Simulation summary

With TASK, we obtain for WMo2Si6(001) surface (Fmmm) (20.3 Å slab) a work function Φ of 3.50 eV.

Calculations on SrCuMnSe3(110) surface (Cmcm) (11.2 Å slab) with DFT-PBEsol yield a work function Φ of 4.24 eV.

Calculations on a (100)-oriented film of Pd4AgSn (about 8 Å thick, orientation given in the ordered crystal's axes, with nickel in place of the outermost palladium) with HSE12 (remark: doubtful) yield a work function Φ of 3.87 eV.

Calculations on a (101)-oriented film of NbRh (thickness ≈ 11 Å, Ta substituted for the outermost Nb) with N12 yield a work function Φ of 4.18 eV.

Calculations on W3MoCr2(110) surface (P4/mmm) (8.6 Å slab) with DFT-PBEsol yield a work function Φ of 4.87 eV.

Calculations on La2SbSe(11-20) surface (R-3m) (11.1 Å slab) with HSEsol yield a work function Φ of 2.91 eV.

With PBEsol+D3(BJ), we obtain for the (10-11) surface of Ga2Al3 (R-3m) (10.0 Å film) a work function Φ of 4.25 eV.

Calculations on the (001) surface of Y3Zn2Si4 (C2/m) (15.7 Å film) with DFT-PBEsol yield a work function Φ of 4.32 eV.

Calculations on Mn3Ru2CoAs3(010) surface (Amm2) (5.5 Å slab) with DFT-r2SCAN yield a work function Φ of 4.31 eV.

Calculations on Ca2Cu2Sn(100) surface (C2/c) (14.1 Å slab) with DFT-r2SCAN yield a work function Φ of 2.52 eV.

Calculations on the (11-20) surface of MnFe (P-6m2) (4.9 Å film) with N12 (remark: doubtful) yield a work function Φ of 3.74 eV.

With DFT-HSE06, we obtain for La6IrCo(10-10) surface (R-3) (7.8 Å slab) a work function Φ of 2.67 eV.

Calculations on Ti5Se4(101) surface (I4/m) (6.5 Å slab) with DFT (LDA) yield a work function Φ of 3.47 eV.

With optPBE-vdW, we obtain for Y2FeCo3(10-10) surface (P63/mmc) (4.4 Å slab) a work function Φ of 3.12 eV.

Calculations on a (001)-oriented film of CaLaSi2 (about 13 Å thick, orientation given in the ordered crystal's axes, with gallium in place of the outermost silicon) with OFR2 yield a work function Φ of 4.04 eV.

With DFT-r2SCAN, we obtain for LaNiCu2(11-20) surface (R3m) (6.2 Å slab) a work function Φ of 3.42 eV.